Simulation summary

Task: estimate the BLYP result for the (11-20) surface of BaTiH4 (space group R-3m) (5.2 Å film) (remark: doubtful: it includes the strain energy of another functional's geometry).
Answer: specific surface energy -0.2 J/m2

Task: estimate the DFT-r2SCAN result for the neutral V_Zn defect (site 3 of 6) in SSe₂Te₃Zn₆ (space group Pm) (24-atom cell, chemical potentials of the pure elements) (remark: doubtful: it includes the strain energy of another functional's geometry).
Answer: defect formation enthalpy ΔHf 2.6 eV

Task: estimate the MS-B86bl result for the (11-20) surface of PbSn2Se2Te (space group P3m1) (8.6 Å film).
Answer: VBM depth below vacuum 4.5 eV

Q: What does DFT-PBEsol give for a (112̄0)-cut slab of ordered Mg₀.₂₅Zn₀.₇₅Te (around 11 angstroms thick, outermost tellurium swapped out for sulfur)?
A: The computed band gap Eg is 2.0 eV.

Q: What does PET-OMat-S (machine-learned potential) give for Nb₅Te (space group Cmmm) (remark: without LO-TO splitting)?
A: The highest phonon wavenumber at q = 0 (without LO–TO splitting) is 223 cm⁻¹.

Task: estimate the DFT-r2SCAN result for the AsIrZr (112̄0) surface (space group P6̄m2) (d_slab = 6.5 Å).
Answer: average distance from each atom to its closest neighbor 2.580 Å, height difference between the highest and lowest nuclei in the film 4.802 Å and minimum distance between any two atoms 2.416 Å

When bulk AgSbS2 (phase not stated) is measured, the band gap is 1.73 eV.
Task: estimate the DFT (LDA) result for the silver antimony sulfide (100) surface (space group P2/c) (d_slab = 9.8 Å).
Answer: computed band gap Eg 1.0 eV

Task: estimate the DFT-HSE06 result for the W_Sc defect in discandium carbide (space group P3̄m1) (sublattice concentration 1/18).
Answer: electronic DOS in a window of about ±0.4 eV centered on the Fermi energy 0.590 states/eV per atom

Task: estimate the DFT-r2SCAN result for the Sb_Se defect in a sheet of Se₆Sn₂Zr (sublattice concentration 1/24).
Answer: length of lattice vector a 6.756 Å, thickness excluding van der Waals radii 4.013 Å and relative variation of the area per atom 2.320 %

Task: estimate the rVV10 result for GeInTe (space group R3̄m) (remark: without LO-TO splitting).
Answer: highest phonon wavenumber at q = 0 (without LO–TO splitting) 233 cm⁻¹

In the lab, Al (fcc, Fm-3m) shows a mean surface energy of 1.169 J/m² (polycrystal, ultrasonic measurement).
Q: What does HSEsol give for the hcp aluminum (101̄1) surface (space group P6₃/mmc) (d_slab = 19.6 Å) (remark: doubtful: it includes the strain energy of another functional's geometry)?
A: The specific surface energy is 1.0 J/m2.

Q: What does DFT-PBEsol give for the La₂MgMnO₆ (112̄0) surface (space group R3̄) (d_slab = 11.0 Å)?
A: The VBM depth below vacuum is 5.4 eV.

Q: What does DFT-HSE06 give for Ca₃La₂ (space group R3̄m)?
A: The computed band gap Eg is 0.0 eV.

Task: estimate the DFT-PBEsol result for Ge₂K₂O₇Pb₂ (space group P3̄).
Answer: computed largest spacing between adjacent energy levels near the Fermi level 2.977 eV and computed electronic gap between occupied and empty levels 2.977 eV

Q: What does PET-OMat-S+D3(BJ) (machine-learned potential) give for CsRbSr2Cl6 (space group Cmmm)?
A: The Debye characteristic temperature from elastic data is 183.7 K.

Q: What does r2SCAN0 give for MgHOF (space group Pnma)?
A: The computed largest spacing between adjacent energy levels near the Fermi level is 8.118 eV and the computed electronic gap between occupied and empty levels is 8.118 eV.

Task: estimate the SCAN+rVV10 result for the (11-20) surface of LiVSe2 (space group R3m) (6.7 Å film).
Answer: E_vac − E_CBM 4.8 eV

Task: estimate the PET-OMat-S (machine-learned potential) result for AgIn₂Ni₂ (space group P3m1).
Answer: lowest optical phonon frequency at Γ (imaginary shown as negative) 89.30 cm⁻¹

Q: What does PET-OMat-S (machine-learned potential) give for CuGaOS (space group P2₁/c)?
A: The average volume per atom is 17 Å³ per atom.

Q: What does HISS give for the LuPtSn (101̄0) surface (space group P6̄2m) (d_slab = 6.4 Å) (remark: doubtful: it includes the strain energy of another functional's geometry)?
A: The specific surface energy is 1.5 J/m2.

Task: estimate the DFT-r2SCAN result for the neutral v_C defect (next to 2 Al, 1 Ti and 3 V) in AlC₄TiV₂ (space group P1̄) (32 atoms per supercell).
Answer: mean outward displacement of first-shell atoms from the defect site 0.125 Å and greatest distance moved by any host atom 0.176 Å

Q: What does OFR2 give for NbPbSn₂Ti₂Zr₃ (space group Amm2)?
A: The computed band gap Eg is 0.0 eV.

Q: What does optPBE-vdW give for ordered BaSe₁.₅S₀.₅ (space group P1) (remark: doubtful: it includes the strain energy of another functional's geometry)?
A: The enthalpy of formation is -1.5 eV per atom.

Task: estimate the DFT-r2SCAN result for the Cd_Bi defect (site 3 of 4) in Bi₄O₁₁Ta₂ (space group P1̄) (sublattice concentration 1/8).
Answer: computed largest spacing between adjacent energy levels near the Fermi level 2.395 eV and computed electronic gap between occupied and empty levels 0.268 eV